Within r2SCAN meta-GGA, the (10-1) surface of Sr8InSn7O24 in P-1 is found to have a γ_surf of 1.34 J/m2.

the (213̄1) Sc₃AlO₆ surface in R3̄ was studied in r2SCAN meta-GGA, where its γ_surf equals 1.50 J/m2.